PBE run on NbFeSb half-Heusler, (110) face, 4.2 Å slab (remark: doubtful) finished: VBM depth below vacuum = 3.87 eV
r2SCAN run on TaWMo₂Si₈ in Pmmm finished: lattice parameter a = 3.215 Å, lattice parameter b = 6.454 Å, unit-cell edge length c = 7.903 Å
LDA run on InGaZnO₄ in R3m, Mg(Zn), substitution level 1/4 (remark: doubtful: it includes the strain energy of another functional's geometry) finished: substitutional energy = -2.62 eV
PBEsol run on SnSe₂O₆ in P2₁/c finished: atomic volume = 15.1 Å³/atom
r2SCAN run on ThRhSi₃ in I4mm, (100) face, 8.5 Å slab finished: average nearest-neighbor distance ⟨d_NN⟩ = 2.505 Å, separation of the film's two opposite outermost atomic planes = 6.487 Å, minimum nearest-neighbour distance = 2.264 Å
PBE run on NaCaLaI₆ in P312, (112̄0) face, 7.9 Å slab finished: average nearest-neighbor distance ⟨d_NN⟩ = 3.063 Å, separation of the film's two opposite outermost atomic planes = 7.425 Å, minimum nearest-neighbour distance = 2.958 Å
PBEsol run on MoN in P6₃/mmc, Sn(Mo) (site 2 of 2), dopant: Sn, 25% finished: N(E) within ~0.4 eV of E_F = 0.305 states/eV per atom
LDA run on Al2PAs in Pmn21 (remark: doubtful) finished: directional harmonic mean hole mass ⟨1/m_h*⟩⁻¹ = 0.450 m0